Q: What does DFT (PBEsol) give for BaVO3 (space group Pm-3m)?
A: The N(E) within ~0.2 eV of EF is 0.339 states/eV per atom and the spin polarization near the Fermi level is 11.53 %.

Q: What does DFT (PBEsol) give for ZnCd3S4 (space group R-3m, rhombohedral)?
A: The average volume per atom is 18.7 Å^3/atom.

Task: estimate the SevenNet-l3i5 (machine-learned potential) result for Sc2Ba2O5 (space group P21/c, monoclinic) (remark: without LO-TO splitting).
Answer: highest phonon wavenumber at q = 0 (without LO–TO splitting) 750 1/cm

Q: What does HSE06 hybrid DFT give for K2TeCl4I2 (space group I4/m)?
A: The effective mass of electrons is 0.70 m_0.

Q: What does HSE06 hybrid DFT give for a two-dimensional structure of NpSO5?
A: The maximum spin magnetic moment on a single atom is 0.786 μ_B.

Task: estimate the HSE06 hybrid DFT result for Si2GeC3 (space group Cm, monoclinic) (+1.6% biaxial strain in the (100) plane, other dimensions held).
Answer: calculated bandgap 2.57 eV

Task: estimate the HSE06 hybrid DFT result for Ba3NiN2O (space group P4/mmm).
Answer: calculated bandgap 1.48 eV

Q: What does r2SCAN meta-GGA give for Be2KBO3F2 (space group R-3c, rhombohedral)?
A: The ΔHf is -3.07 eV/atom.